Fr5HF4 [I4/m]
functional: r2SCAN
electron band mass: 0.60 m_e

MgCdZnS3 [P63mc]
functional: EV93
electron band mass: 0.23 m_e

Rb3KC4O4 [Amm2]
functional: r2SCAN
electron band mass: 0.63 m_e

GaAlK$_2$Se$_4$ [#5]
functional: r2SCAN
electron band mass: 0.30 m_e

ZnCdIn2Ga2Se4Te4 [C2]
functional: r2SCAN
electron band mass: 0.17 m_e

LaInZnTe3 [P2_1/m]
functional: PBEsol
electron band mass: 0.21 m_e

VNbZrCaO$_8$ [#119]
functional: PBEsol
electron band mass: 0.87 m_e

MgGe$_2$O$_5$ [#15]
functional: PBEsol
electron band mass: 0.30 m_e